Computed values

With DFT (r2SCAN), we obtain for a free-standing 2.99 nm thick (111) film of HfN (Fm-3m) (23 atomic layers, both faces Hf-terminated, 300 K, current along [10-1], by projection on atomic spheres) (remark: a slightly lower magnetic state may exist) a share of the ballistic conductance carried by surface states (over 75% of their weight within 5 Å of the surface) of 21 %.

Calculations on a free-standing 2.99 nm thick (10-10) film of Pt2Al3 (P-3m1) (25 atomic layers, both faces Al-terminated, 300 K, current along [1-210], by projection on atomic spheres) with DFT (r2SCAN) yield a share of the ballistic conductance carried by surface states (over 75% of their weight within 5 Å of the surface) of 0.0 %.